Formula	Space group	Functional	rms Fermi velocity [10⁵ m/s]	Plasma frequency for light polarized along a [eV]	ωp (E ∥ b) [eV]	Plasma energy along the c direction [eV]
PtY	Cmcm	r²SCAN	5.60	5.00	3.84	5.95